Computed values

Sc at the Σ3 (111)[1-10] symmetric tilt grain boundary (coherent twin) in fcc Cu, 1.51 solute atoms per nm² by r2SCAN (remark: this method missed its lab check; the solute's site lies off the boundary plane) => minimum segregation energy over all sites, relative to the most stable bulk Cu site (negative if bound) 0.05 eV